Computed values

With vdW-DF3-opt2, we obtain for C13H16Ru (P-1, triclinic) (remark: doubtful: the cell isn't fully relaxed) a theoretical Eg^dir of 3.184 eV.
Calculations on Ni4Sn (R-3m) with PET-OMat-S (machine-learned potential) yield a lowest ω_opt(Γ) (< 0 if imaginary) of 79.59 1/cm.
With HSE06 hybrid DFT, we obtain for Cd8Ge (I4/mmm) a mean atomic volume of 22.0 A^3/atom.
With r2SCAN meta-GGA, we obtain for CuSbS (Pmn21, orthorhombic) a density of states within about 0.2 eV of the Fermi energy of 0.341 states/eV per atom.